Simulation summary

According to hybrid DFT (HSE06), a Cl-on-O substitution neighboring a Ga-on-Zr substitution in baddeleyite (zirconium dioxide) (charge +1, spin 1/2, on the O site with 3 Zr at a mean 2.09 Å, about C1 symmetry, nucleus: Zr with 7 O at 2.06 to 2.37 Å, 2.11 Å from the atom with the most spin) (remark: this charge is never the stable one) has a ⁹¹Zr quadrupole coupling constant C_Q of -33.5 MHz, an asymmetry parameter of the electric-field-gradient (EFG) tensor of 0.36, a site spin magnetisation (Voronoi-cell integration) of -0.007 electrons, a s-orbital spin population in the atom's PAW sphere of -0.002 electrons, a PAW-sphere p spin population of the atom of -0.001 electrons and an atomic d spin population ρ_d (PAW sphere) of -0.006 electrons.